First-principles data

crystal, symmetry, case, method, remark, result
splitting of the silicon–hydrogen bond of SiH(GeH3)2–H (a cluster mimicking SiGe) by the NH2O⁻ anion in water, -, "with 3 extra explicit water molecules and 1 M etchant, via an associative route other than the lowest route identified", LC-ωPBE-D3(BJ)/SMD//B3LYP-D4, "this method missed its lab check; rough, as a constrained structure stands in for a saddle", "free energy of activation ΔG_act (25 °C, max. rise from reactants or any prior minimum) 92.4 kJ mol⁻¹"
4H-SiC, P63mc, "P on Si's site next to Sc on Si's site, 4H polytype, charge 0, on the Si site with 4 C at 1.88 to 1.89 Å", r²SCAN, -, Bader charge of one C atom 1.2 Å from the defect center -2.48 e; mean Bader charge on 2 C atoms at 2.4 Å from the defect centre -2.47 e; mean Bader charge on 2 C atoms at 2.6 Å from the defect centre -2.64 e; Bader charge of one Si atom 2.6 Å from the defect center 2.73 e; Bader charge of one C atom 3.2 Å from the defect center -2.50 e; Bader charge of one C atom 3.4 Å from the defect center -2.71 e
amorphous HfO2 with 6.7 OH/nm², -, "loss peak (mostly the O-H stretch of hydrogen-bonded OH bonded to Hf) in the infrared difference spectrum (after less before, reacting groups only, field normal to the surface, 20 cm-1 line width) of the step O-H* + HfCl4 → O-HfCl3* + HCl, slab model with a cell area of 1.2 nm²", r2SCAN+rVV10, "such values missed their lab check in r2SCAN+rVV10; one small patch, and a learned potential made the glass; the product may have lower forms", harm. freq. 3646 cm^-1
Al(CH3)3Cl* + RuCl(CO)3* -> Ru(CH3)Cl(CO)3* + Al(CH3)2Cl* on Al/Ru-terminated RuAl (110), -, -, RPBE//rev-vdW-DF2, this method puts whole depositions too far uphill, ΔrE for separately adsorbed species -1.08 eV
tetragonal Ru2Al3, I4/mmm, "Re diffusion by exchange with a vacancy, on the Al sublattice, in a pair with one Al vacancy", optB86b-vdW on r2SCAN geometries, the same calculation in r2SCAN missed its lab check, Ea for diffusion at constant cv 0.69 eV
"Si(111), with one H on each top Si atom, after 5.2 exchanges per nm² of H for Cl", -, "one impact of a neutral 50 eV Ar atom, incident along the normal, aimed at a point 0.1 Å from the highest Si atom, on a line that passes 0.10 Å from H 1.5 Å above the top and 0.10 Å from Si at the top, slab at 0 K, depths below the host's highest atom, negative above it", r2SCAN molecular dynamics, "one trajectory, not a mean", total kinetic energy of the slab atoms after 432.4 fs 2.94 eV
zinc-blende GaAs, F-43m, "Bi on Ga's site, in its lowest form at each charge", r²SCAN, -, "diagonal component of the isotropic elastic dipole tensor, P11 = P22 = P33 (charge state +2, EF at VBM, positive for lattice expansion) 9.9 eV"
β-Si3N4(0001) with 6.0 OH and 6.0 NH per nm², -, "etch step (*N)2(*NH)Si(OH) + HF(g) + NH3(g) → (*N)(*NH)SiF(OH) + *NH + NH3(g) (HF breaking the Si-N back bond (to *N), with NH3 as the proton's relay), 1.50 nm² cell", transition-state theory on RPBE//r2SCAN+rVV10, "r2SCAN+rVV10 missed its lab check on barriers; a higher saddle may lie on the way; a proton is already shared or passed in the adsorbed state; the saddle covers only a later part of the step; the surface is metastable, as it has a lower form", log10(k/s⁻¹) for barrier crossing from the adsorbed state at 25 °C -14.3; log10(k/s⁻¹) for barrier crossing from the adsorbed state at 250 °C -2.2; log10(k/s⁻¹) for barrier crossing from the adsorbed state at 600 °C 4.2
"(001)-(2×1) surface of Si, clean away from the reaction site", -, "reaction CH3* + H* → CH4(g) (recombinative desorption) at facing atoms of two dimer rows (Ge-CH3 and Ge-H), 2.36 nm² simulation cell", r2SCAN+rVV10, a bare dimer is flat rather than buckled in some state, ΔZPE‡ -0.08 eV
reaction IrCl(CO)* → IrCl* + CO* on Si-terminated IrSi(011) (axes b < a < c) precovered with 2.5 Cl per nm², -, periodic surface cell of 1.57 square nanometres, RPBE//rev-vdW-DF2, -, "Ea,rev (from separately adsorbed products) 0.30 eV; change in apparent activation energy relative to the clean surface, both measured from the gas phase 0.17 eV"
ordered Hf0.5Zr0.5O2, Pc, "H–W complex (H(i)–W(Hf)), μ_tot(q = 0) = 1 μB, μ_tot(q = -1) = 2 μB, q = 0 in a metastable atomic configuration", HISS, the host also self-traps holes; such values missed their lab check, "Eem^vert (h⁺ capture, initial q = -1) 3.27 eV; vertical photoionisation energy for hole release from charge state 0 5.63 eV"
monoclinic ordered Sc0.125Al0.875N, Cm, "Gd substitutional on Sc (Gd(Sc)), ordered alloy", DD-RSH-CAM, -, no-phonon line energy for electron trapping by the defect in charge state +1 4.85 eV; Franck–Condon shift for electron capture at charge +1 0.84 eV; average phonon energy for electron capture in charge state +1 71 meV; lower-bound estimate of the Huang–Rhys parameter S for electron trapping in charge state +1 11.9; classical barrier height Eb for radiationless electron capture at defect charge +1 4.75 eV; luminescence band maximum for radiative capture of an electron by the defect with charge +1 4.00 eV